Simulation summary

Task: estimate the HSE06 hybrid DFT result for a defect pair of a carbon substitutional on silicon and a nitrogen-site vacancy in β-trisilicon tetranitride (space group P6<sub>3</sub>/m) (ground-state structure at each charge state q) (remark: the supercell may bias an open shell's anisotropy; not checked against measurements).
Answer: hydrostatic strain-induced shift in formation energy for charge state q = 0 at ΔV/V = -1.5% -255 meV, hydrostatic strain-induced shift in formation energy for charge state q = 0 at ΔV/V = +1.5% 232 meV, change in defect formation energy at -2% biaxial strain in the (001) plane for charge state 0 -444 meV, change in defect formation energy at +2% biaxial strain in the (001) plane for charge state 0 241 meV, ΔE<sub>form</sub> (-1% strain, uniaxial stress ∥ [100], q = 0, most stable orientation) -214 meV and ΔE<sub>form</sub> (+1% strain, uniaxial stress ∥ [100], q = 0, most stable orientation) -60 meV

Q: What does HSE06 hybrid DFT give for a ruthenium substitutional on aluminum in 2H-aluminium nitride (ground-state structure at each charge state q) (remark: not checked against measurements)?
A: The variation in defect formation energy with Fermi level at the top of the valence band, charge state +1, isotropic volume change of -1.5% is 69 meV, the variation in defect formation energy with Fermi level at the top of the valence band, charge state +1, isotropic volume change of +1.5% is -67 meV, the E<sub>form</sub>(ε<sub>biax</sub> = -2%) − E<sub>form</sub>(ε<sub>biax</sub> = 0), (001) plane, q = +1, E<sub>F</sub> = E<sub>V</sub> is 50 meV, the E<sub>form</sub>(ε<sub>biax</sub> = +2%) − E<sub>form</sub>(ε<sub>biax</sub> = 0), (001) plane, q = +1, E<sub>F</sub> = E<sub>V</sub> is -42 meV, the formation enthalpy change of the defect in charge state +1 with uniaxial loading along [100] to -1% strain, preferred orientation, Fermi energy at the valence-band edge is 4 meV and the formation enthalpy change of the defect in charge state +1 with uniaxial loading along [100] to +1% strain, preferred orientation, Fermi energy at the valence-band edge is -7 meV.